## magnesium orthogermanate (R-3)
GGA-PBEsol results
formation energy from the elements: -2.34 eV atom⁻¹

## AlCu2Ni (I-4m2)
WC results
remark: doubtful: it includes the strain energy of another functional's geometry
formation energy from the elements: -0.29 eV atom⁻¹

## PbSnCrHf6 (P-6)
r²SCAN results
formation energy from the elements: -0.15 eV atom⁻¹

## Ti2NbZr3Ge4 (Amm2)
WC results
remark: doubtful: it includes the strain energy of another functional's geometry
formation energy from the elements: -0.77 eV atom⁻¹

## NiAgCu4Al2 (R3m)
r²SCAN results
formation energy from the elements: -0.14 eV atom⁻¹

## Pt3CoSe6 (R-3)
GGA-PBEsol results
formation energy from the elements: -0.25 eV atom⁻¹

## Pt2SSe2Te (P21)
HSE results
remark: doubtful: it includes the strain energy of another functional's geometry
formation energy from the elements: -0.41 eV atom⁻¹

## Pb3CdSeTe3 (Amm2)
HSE results
formation energy from the elements: -0.48 eV atom⁻¹

## Nb3Te2 (I4/mmm), freestanding sheet, thickness 1 layer
r2SCAN+D3(BJ) results
formation energy from the elements: -0.32 eV atom⁻¹

## Si2OSe3 (C2/m)
rVV10 results
formation energy from the elements: -0.82 eV atom⁻¹

## PbGe4SeSTe3 (Cm)
r²SCAN results
formation energy from the elements: -0.16 eV atom⁻¹

## Co4LaB4 (P42/n)
r²SCAN results
formation energy from the elements: -0.37 eV atom⁻¹

## YHfNi (P4/nmm)
r2SCAN+rVV10 results
remark: doubtful: it includes the strain energy of another functional's geometry
formation energy from the elements: -0.32 eV atom⁻¹

## Na10AsPO8Te2 (P-4m2)
r²SCAN results
formation energy from the elements: -1.81 eV atom⁻¹

## Al8Rh3Ni (Pm-3m)
r²SCAN results
formation energy from the elements: -0.66 eV atom⁻¹

## Bi2CuO4 (P4/ncc)
LDA results
remark: not the ground state; doubtful: it includes the strain energy of another functional's geometry
formation energy from the elements: -1.10 eV atom⁻¹

## Ga2NiCa (Cmcm)
optPBE-vdW results
remark: doubtful: it includes the strain energy of another functional's geometry
formation energy from the elements: -0.51 eV atom⁻¹

## Mg5SrSe6 (C2/m)
GGA-PBEsol results
formation energy from the elements: -1.36 eV atom⁻¹

## lead hafnate (R-3c)
GGA-PBEsol results
formation energy from the elements: -2.56 eV atom⁻¹

## Ti3Se2 (I4/mmm), sheet, 1 layer
HSE06+D3(BJ) results
remark: doubtful: it includes the strain energy of another functional's geometry
formation energy from the elements: -0.90 eV atom⁻¹

## Mo3CsS3 (P63/m)
GGA-PBEsol results
formation energy from the elements: -0.90 eV atom⁻¹

## GaRu2Sc3 (P4/mmm)
PET-MAD-S 1.6 (machine-learned potential) results
formation energy from the elements: -0.70 eV atom⁻¹

## CrCuBaTe3 (P21/m)
r²SCAN results
formation energy from the elements: -0.89 eV atom⁻¹

## Ir5MoTi4 (P4/mmm)
r2SCAN+SOC results
remark: doubtful: it includes the strain energy of another functional's geometry
formation energy from the elements: -0.78 eV atom⁻¹

## sodium bisulfide (R3m)
HSE results
formation energy from the elements: -0.75 eV atom⁻¹
experimental value: NaHS (II, R-3m): formation enthalpy -56.5 kcal/mol, or -0.817 eV/atom

## VCu3Ba2S6 (C2/c)
GGA-PBEsol results
formation energy from the elements: -1.13 eV atom⁻¹

## Cr2RhRuP4 (Pm)
GGA-PBEsol results
remark: not the ground state
formation energy from the elements: -0.65 eV atom⁻¹

## AlAgZr (I4mm)
LDA results
remark: doubtful: it includes the strain energy of another functional's geometry
formation energy from the elements: -0.32 eV atom⁻¹

## Zr2TiS4Se2 (Cm), sheet, 1 layer
optB88-vdW results
remark: doubtful: it includes the strain energy of another functional's geometry
formation energy from the elements: -1.52 eV atom⁻¹

## Ba2Au4AlGe3 (P-4m2)
r²SCAN results
formation energy from the elements: -0.56 eV atom⁻¹

## SnWS2Se2 (Cm), freestanding sheet, thickness 1 layer
r2SCAN+rVV10 results
formation energy from the elements: -0.25 eV atom⁻¹

## Co2Cu2Lu2AsP3 (C2)
SevenNet-l3i5 (machine-learned potential) results
formation energy from the elements: -0.71 eV atom⁻¹